## BaNiSn (Pnma)
r2SCAN meta-GGA results
magnitude of e²qQ/h at the Ni site: 10.8 MHz
Ni NQR frequency ν_NQR (highest line): 6.07 MHz
EFG tensor eigenvalue V_zz for Sn: -14.1 ×10²¹ V/m²
EFG asymmetry (Sn): 0.96